H$_3$O⁺-promoted acid hydrolysis of the Si–N bond at the Si(OH)$_2$-NH unit of the silicon nitride model ring Si(OH)$_2$NH(SiH$_2$NH)$_3$ in water, explicit solvation by 3 further H2O, 1 mol dm⁻³ etchant, by an associative mechanism | PBE0-D3(BJ)/SMD//B3LYP-D4 (remark: this method missed its lab check; ωB97M-V's Si-N barriers are far below those from measured etch rates) | Gibbs energy barrier at 25 °C (largest rise from the reactants or any minimum reached first): 43.0 kJ/mol | log10 of the Eyring rate per bond in s⁻¹ (25 °C, 1 mol/L of etchant): 5.3